First-principles data

According to DD-PBE0 on HSE06 geometries, F on C's site next to Ge on Si's site in 4H-SiC (P63mc) (4H polytype, charge 0, spin 1/2, on the hexagonal site of Si and the quasi-cubic site of C, about C1 symmetry, nucleus: Ge with 3 C at 1.95 to 2.06 Å, part of the defect, 3.53 Å from the atom with the most spin) has an e²qQ/h of ⁷³Ge of -24.1 MHz and a net spin within the atom's Voronoi cell of 0.007 electrons.

According to HSE06, Hf on Si's site next to N on O's site in alpha-quartz SiO2 (P3221) (charge +2, spin 1/2, about C1 symmetry, nucleus: O with 2 Si at 1.58 to 1.61 Å, 3.46 Å from the atom with the most spin) has a ¹⁷O isotropic hyperfine coupling constant of -1.85 MHz, an axial component of the ¹⁷O hyperfine tensor, (A∥ − A_iso)/2 of -2.54 MHz, a ¹⁷O nuclear quadrupole coupling e²Qq/h of -5.20 MHz, a quadrupole asymmetry parameter of 0.24, a net spin within the atom's Voronoi cell of 0.012 electrons and a p contribution to the site's PAW-sphere spin magnetisation of 0.011 electrons.